Calculations on the (110) surface of D03 Fe3Ga [Fm-3m] (6.0 Å film) with DFT (PBEsol) yield a net spin moment of 1.72 μ_B/atom. With DFT (PBE), we obtain for the (10$\bar{1}$0) surface plane of L11 NiCu [R$\bar{3}$m] (slab thickness = 4.4 Å) a net spin moment of 0.23 μ_B/atom.